Sc3RhCu2 (P-3m1), (10-10) surface, 11.8 Å film
functional: vdW-DF3-opt2
vacuum work function: 3.63 eV

PdAgSn₂, slab cut parallel to the (112̄0) plane, about 10 Å thick, with Sb for the outermost Sn
functional: optB88-vdW
vacuum work function: 4.75 eV

Zr₂PtSi₂(100) (#71), 7.6 Å film
functional: DFT (LDA)
vacuum work function: 4.36 eV

AgAuTe(001) (#12), 11.1 Å film
functional: DFT-HSE06
vacuum work function: 5.28 eV

ZrNiGe half-Heusler(110), 6.2 Å film
functional: DFT-HSE06
vacuum work function: 4.01 eV

Ru₃PtGa₄(101̄0) (#166), 6.1 Å film
functional: DFT-r2SCAN
vacuum work function: 4.60 eV

Nb₃W₄(0001) (#166), 12.9 Å film
functional: mBEEF
vacuum work function: 3.51 eV

Nb₃In(110) (#123), 7.2 Å film
functional: DFT-r2SCAN
vacuum work function: 4.60 eV